formula	case	method	remark	result
H-covered Si(001)-2×1, strained by −1.5% in its plane	reaction BH3(g) + H* → BH2* + H2(g) (exchange with a surface group; the two bonds swap partners) at a surface Si atom, 2.29 nm² cell	ωB97M-V//r2SCAN+rVV10 with a CCSD(T) cluster correction	not checked against measurements	adsorption energy before reaction (negative if bound) -0.61 eV; E_rxn (separated products vs. separated reactants) 0.11 eV; reaction energy excluding product desorption (separated reactants to adsorbed products) 0.09 eV; energy of desorption of the gaseous product 0.03 eV
low-cristobalite SiO2(101) with 4.9 single silanol groups per square nanometre	reaction O-SiH2I* + O3 → O-SiHI(OOOH)* (oxidant's insertion; following O-H* + SiH2I2 → O-SiH2I* + HI; the grafted Si is bonded to one O of the surface), 1.63 nm² slab cell	rev-vdW-DF2//r2SCAN+rVV10	not checked against measurements	adsorption energy before reaction (negative if bound) -0.40 eV; reaction energy ΔE, separated reactants → product -3.44 eV